{"compound": "RhPtAs", "space_group": "No. 189", "system": "(112̄1) slab, slab: large", "method": "learned potential, on a structure that it relaxed and DFT didn't", "adsorption energy of O by a learned potential, on a structure that it relaxed and DFT didn't [eV]": 1.38, "adsorption energy of OH by a learned potential, on a structure that it relaxed and DFT didn't [eV]": 0.38, "adsorption energy of O less that of OH by a learned potential, on a structure that it relaxed and DFT didn't [eV]": 1.00}
{"compound": "MgNi₈Pt₁₉Ag₆Au₂", "space_group": "No. 164", "system": "(0001) slab, slab: large", "method": "learned potential, on a structure that it relaxed and DFT didn't", "adsorption energy of O by a learned potential, on a structure that it relaxed and DFT didn't [eV]": 2.68, "adsorption energy of OOH by a learned potential, on a structure that it relaxed and DFT didn't [eV]": 4.54, "adsorption energy of O less that of OOH by a learned potential, on a structure that it relaxed and DFT didn't [eV]": -1.87}
{"compound": "V₄SiSb₂", "space_group": "No. 140", "system": "(1 1 0) slab, slab: large", "method": "learned potential, on a structure that it relaxed and DFT didn't", "adsorption energy of O by a learned potential, on a structure that it relaxed and DFT didn't [eV]": -1.53}